Computed values

Crystal & Space group & Case & Method & Remark & Result \\
\hline
alpha-cristobalite SiO2 (101) surface, single silanol coverage 4.9 /nm² & - & reaction O-SiMe3* + MgCp2 → O-Mg(C5H5)* + Si(C5H5)Me3 (inhibitor's displacement; following O-H* + SiMe3(NMe2) → O-SiMe3* + HNMe2; the grafted Si is bonded to one O of the surface), periodic surface cell, 1.63 nm² & RPBE//r²SCAN+rVV10 & not checked against measurements & E_a (relative to the adsorbed state) 2.75 eV; transition-state energy relative to the separated reactants 3.33 eV; reverse activation barrier measured from the adsorbed final state 2.59 eV; ΔE‡_overall, largest rise from any state to a subsequent one, desorption step included 3.33 eV \\
unmodified HfO2(-111) in the monoclinic phase & - & ordered monolayer of the carboxylic acid C12H24O3 (R-COOH → RCOO* + H*, R = 11-hydroxyundecyl, H* on a surface anion), 2.29 × 10¹⁴ molecules/cm², 1 per cell & r²SCAN+rVV10 on rev-vdW-DF2 geometries & this kind of calculation missed its lab check; such changes were mostly too negative & change in work function after coating, taken as the vacuum-level step with band bending neglected -2.06 eV \\
gaseous Ta(O)Me & - & name: methyloxotantalum & ωB97M-V//ωB97X-D3(BJ) & - & Ta 5d character of the excess-electron orbital in the relaxed anion 80 %; Ta 6s character of the excess-electron orbital in the relaxed anion 12 %; residual weight of the relaxed anion's extra-electron orbital after projecting out the occupied free-atom shells 5 %; r_rms of the extra electron's orbital in the relaxed anion 1.6 angstrom \\
gas-phase reaction InMe3(NH3) → InMe3 + NH3 & - & - & r²SCAN-D4//PBE0-D3(BJ) & this method missed its lab check & enthalpy of bond dissociation at 298 K 62.7 kJ/mol \\
clean Si(001)-(2×1) & - & reaction SbH3(g) → SbH2* + H* (dissociative adsorption) at the two atoms of one dimer (bare Ge and bare Ge), periodic surface cell, 2.36 nm² & RPBE//r²SCAN+rVV10 & r2SCAN+rVV10 missed its lab check on barriers; a barrierless path may exist & E_a (relative to the adsorbed state) 0.66 eV; transition-state energy relative to the separated reactants 0.35 eV; E_a,rev 1.62 eV \\
clean CoSi2(111) with the surface stacking sequence Si/Co/Si & - & C atom (in CO; bonded to O, and to Co of the surface) of reacted Mo(CO)6 (split into C5MoO5 (on Co and Si) and CO (on Co)), adsorbed at a surface density of 0.91 × 10¹⁴ per cm² & PBEsol ΔSCF on r²SCAN+rVV10 geometries & not checked against measurements; other products may be lower & chemical shift ΔE_b of the C 1s photoelectron line after adding the work function of the surface without adsorbates, taking C attached to O and Mo in gas-phase Mo hexacarbonyl as zero -2.16 eV \\
gaseous ZnMe2(PH3) & - & name: dimethyl(phosphine)zinc & CCSD(T)//ωB97X-D3(BJ) & not checked against measurements & vertical ionization potential 9.03 eV; IP_ad 8.04 eV \\
(CH3)3CNH2 adsorbed on Rh(111) precovered with 7.9 NH per nm² & - & 1.01 nm² cell & rev-vdW-DF2 & this method missed its lab check on clean surfaces & binding energy to the surface (negative if bound) -0.56 eV \\
the gas-phase reaction CaCp2 + H2O → CaCp(OH) + CpH & - & - & CCSD(T)//PBE0-D3(BJ) & not checked against measurements & enthalpy change of the reaction at 298 K 67.9 kJ/mol \\
clean AlN(0001)-(2×2) surface with Al adatoms & - & reaction Al(CH3)3(g) → Al(CH3)2* + CH3* (dissociative adsorption; Al(CH3)2 goes to the Al rest atom and CH3 to the Al adatom) at an adatom and the nearest rest atom (bare Al and bare Al), slab area 1.00 nm² per cell & HSE06-D3(BJ)//r²SCAN+rVV10 & its k-points omit Γ, so the gap may be too wide & calculated initial band gap E_g of the thin slab with its surface states 1.88 eV; E_HOMO − E_vac of the slab before the reaction step -4.66 eV; pre-reaction slab LUMO (vs. vacuum) -2.78 eV; calculated band gap E_g of the thin slab with its surface states in the product-adsorbed configuration 1.39 eV \\
gaseous CoOF & - & name: fluorooxocobalt & B2GP-PLYP-D3(BJ)//ωB97X-D3(BJ) & not checked against measurements; the double hybrid and the other functionals disagree & vertical ionization potential 12.31 eV \\
clean (110) surface of molybdenum & - & C atom (bonded to 2 H, C and Zn, and to Mo of the surface) of intact adsorbed ZnEt2, adsorbed at a surface density of 0.89 × 10¹⁴ per cm² & PBEsol ΔSCF on r²SCAN+rVV10 geometries & not checked against measurements; at best metastable, as a reacted form is lower & core-level C 1s binding-energy shift (relative to C bonded to 2 H, C and Zn in gaseous ZnEt2, after adding the adsorbate-free surface's work function) -0.97 eV \\
gas-phase dissociative ionization e⁻ + GaMe2(OSiH3) → GaMe2 + SiH3O⁺ (rearranged) + 2 e⁻ & - & - & CCSD(T)//ωB97X-D3(BJ) & not checked against measurements & thermochemical threshold at 0 K 11.22 eV \\
a-As2Se3 & - & reaction As-As + H2O → As-OH + H-As of one molecule with one As-As bond, at one 2.57 Å bond picked for a low transition state and for a low product, with the attacked As bonded to 2 Se and 1 As, and the leaving As to 2 Se and 1 As at angles of 97° and 98° to the bond & r²SCAN on r²SCAN+rVV10 geometries & the same calculation in r2SCAN+rVV10 missed its lab check on reaction energies; a learned potential made the glass & reaction energy relative to the gas-phase molecule and the pristine glass (negative = exothermic) 0.48 eV \\
the gas-phase ion-pair formation e⁻ + InH2(OiPr) → InH2⁻ + OiPr⁺ (rearranged) + e⁻ & - & - & B2GP-PLYP-D3(BJ)//ωB97X-D3(BJ) & not checked against measurements & thermochemical threshold at 0 K 7.75 eV \\
Ga0.75Sc0.25N in the zinc blende structure with compensating vacancy concentrations of 4.17% on the cation sublattice and 4.17% on the nitrogen sublattice & - & cell and ions relaxed to zero stress, single Ga34Sc12N46 SQS cell & HSE06 on r²SCAN+rVV10 geometries & not checked against measurements & valence band edge relative to the wurtzite VBM, with levels aligned at the anions 0.32 eV; shift of the conduction band minimum from its wurtzite-phase value, referenced to the anions -0.37 eV \\
bare NiAl(110) following sulfur adsorption, 4.3 × 10¹⁴ cm⁻² S added & - & reaction S(g) → S(surface), 0.92 nm^2 surface supercell & rev-vdW-DF2//r²SCAN+rVV10 & r2SCAN+rVV10 missed its lab check & mean reaction energy between zero coverage and this coverage -4.87 eV \\
methylated silica glass (SiCOH) with three Si atoms for every two methyl groups (simulation cell Si27C18O45H54) & - & one HF molecule, guest stationary in the most stable position of one cell, its centre 1.47 Å from the nearest atom of the empty glass, nearest guest–host pair H–O at 1.62 Å & r²SCAN+rVV10 & the glass is a bond-switching model & largest harmonic wavenumber of the guest species with the host immobilized 3350 cm⁻¹; harmonic vibrational frequency of the guest's 2nd highest mode with the glass atoms frozen 860 cm⁻¹; 3rd highest harmonic vibrational wavenumber of the guest in the rigid glass 720 cm⁻¹; rigid-host harmonic frequency ω of guest mode 4 (in descending order of frequency) 210 cm⁻¹; rigid-host harmonic frequency ω of guest mode 5 (in descending order of frequency) 110 cm⁻¹; rigid-host harmonic frequency ω of guest mode 6 (in descending order of frequency) 60 cm⁻¹ \\
Ta(NtBu)(NEt2)3 adsorbed on TiN(111), with a full layer of O in the places of the next N, and H on one O in three & - & molecular adsorbate, areal density 0.62 nm⁻² & r²SCAN+rVV10 & not checked against measurements; an idealized termination; at best metastable, as a reacted form is lower in r2SCAN+rVV10 & ΔE_ads (negative means binding) -1.51 eV \\
beta-Si3N4 & P6_3/m, hexagonal & missing Si atom, charge -3, spin 1/2, about Cs symmetry, nucleus: N with 2 Si at 1.65 to 1.66 Å, with the most spin & HSE06 & - & local p-channel spin population (PAW-sphere projection) 0.494 electrons \\
diamond cubic Si & - & defect pair of Pt at a substitutional site and a Na interstitial, total spin moment of 1 μB in the +2 charge state and 0 μB in the +1 charge state & HISS & the spin is unsure; the pair isn't bound at some charges & mass-weighted atomic displacement between the relaxed +2 and +1 charge states 2.67 amu^½ Å; largest shift in atomic position between the relaxed +2 and +1 charge states 0.17 angstrom \\
(001) facet of θ-CuAl2, Al-terminated, with adsorbed CO & - & cell cross-section 1.46 nm^2 & rev-vdW-DF2 & not checked against measurements; the surface itself rearranges; lies above a mixture of thinner and denser layers in rev-vdW-DF2 & average adsorption energy per adsorbate at a coverage of 2.7 nm⁻² (negative if bound) -0.92 eV; average adsorption energy per adsorbate at a coverage of 9.6 nm⁻² (negative if bound) -0.80 eV; average adsorption energy per adsorbate at a coverage of 16.4 nm⁻² (negative if bound) -0.50 eV \\
the reaction Al(CH3CH(CH2)CH3)I* → AlI* + CH3CH(CH2)CH3* on Al-terminated Al3Ti(110) & - & - & RPBE//rev-vdW-DF2 & this method puts whole depositions too far uphill & ΔE_rxn (species adsorbed separately) 0.36 eV \\
polar orthorhombic HfO2 doped with 6.25% Si (cation-site basis), dopant-ordered by filling adjacent cation planes perpendicular to the Pca2_1 c axis in turn & - & Hf30Si2O64 cell at zero stress, coherent polarization reversal in which polar layers become spacers and vice versa & r2SCAN & not checked against measurements; another path to the same state is lower & ferroelectric switching barrier 37.5 meV per formula unit \\